Calculated properties

With r²SCAN, we obtain for CoGaAl (Pnma, No. 62) a C44 of 61.4 GPa, a C55 of 98.5 GPa and a C66 of 66.1 GPa.